Hf2TaWSi2 [P-4m2] by RPA@r2SCAN (remark: doubtful: the cell and its end members may not have kept one structure) → formation energy referenced to the P4/nmm phases of HfTaSi and HfWSi -33.42 meV atom⁻¹
Hf4TaW3Si4 [No. 121] by DFT-r2SCAN (remark: doubtful: the cell and its end members may not have kept one structure) → formation energy referenced to the P4/nmm phases of HfTaSi and HfWSi -16.59 meV atom⁻¹